Calculated properties

We ran r2SCAN0 on GdCuF6 in R-3m and found that its max. atomic spin moment ms is 6.806 μB. When O4 U1 Y1 in P4/mmm, #123 ((001) in-plane biaxial strain of +0.8%) is calculated with PBEsol+U+SOC, the max. atomic spin moment ms is 0.928 μB and the largest magnitude of the atomic orbital moment μL is 1.414 μB. We ran r2SCAN+rVV10 on sodium hexafluoroiridate(IV) (Na2IrF6) in P-31m, #162 ((0001) in-plane biaxial strain of +1%) and found that its max. atomic spin moment ms is 0.601 μB. We ran LDA+U on Cl2 Mn1 O2 Sn2 in C2/m, #12 (120° spiral magnetic order) and found that its max. atomic spin moment ms is 4.015 μB and its E − E(FM start) is -9.093 meV per Mn atom. We ran r2SCAN meta-GGA on Eu3 Sn1 Te5 Zn1 in R3m, #160 ((0001) in-plane biaxial strain of +3%) and found that its max. atomic spin moment ms is 6.940 μB, its E_strain is 10.33 meV/atom and its average in-plane stress (σxx + σyy)/2 (tensile > 0) is 1.648 GPa. When Ba2 Fe2 Li1 N3 in C2/c, #15 is calculated with r2SCAN meta-GGA, the max. atomic spin moment ms is 2.757 μB. We ran optB88-vdW on Al1 Ba1 O6 Ti2 in Cm, #8 (under uniaxial strain of +2% in the [001] direction) and found that its max. atomic spin moment ms is 0.694 μB. When Cr1 Pt3 Se8 in C2/m, #12 is calculated with HSE06 hybrid DFT, the max. atomic spin moment ms is 3.073 μB. We ran HSE06 hybrid DFT on Eu3Sn2Se2Te3 in C2/m (on the lattice of Cd3Sn2Se2Te3) and found that its max. atomic spin moment ms is 6.914 μB. When VSnPtSe6 in Cm (spins ferromagnetic) is calculated with HSE06+D3(BJ), the max. atomic spin moment ms is 1.840 μB. We ran LDA+U on F2 Fe1 S6 in P-1, #2 (in the ferromagnetic phase) and found that its max. atomic spin moment ms is 3.581 μB. We ran r2SCAN meta-GGA on Cs2 Mn1 O4 Rb1 in Imm2, #44 (↑↑↓ spin order) and found that its max. atomic spin moment ms is 1.689 μB and its E − E(FM start) is 0.354 meV per Mn atom. We ran r2SCAN meta-GGA on C12H36Cl12O6S6Tc3 in P-1, #2 (P = 3 GPa) and found that its max. atomic spin moment ms is 2.184 μB. We ran vdW-DF2 on Br2 I1 V1 in Ama2, #40 (moments aligned in the same direction) and found that its max. atomic spin moment ms is 1.921 μB. We ran HSE06 hybrid DFT on La1 Mn2 N1 Si1 in Cmcm, #63 (under uniaxial strain of -0.75% in the [100] direction) and found that its max. atomic spin moment ms is 3.908 μB. We ran rVV10 on F3 Ni1 O1 in C2/m, #12 (uniaxial ε_[010] = -2.4%, ε⊥ = 0) (remark: doubtful: the cell isn't fully relaxed) and found that its max. atomic spin moment ms is 1.887 μB, its E_strain is 2.588 meV/atom and its uniaxial stress (tension positive) is -2.881 GPa.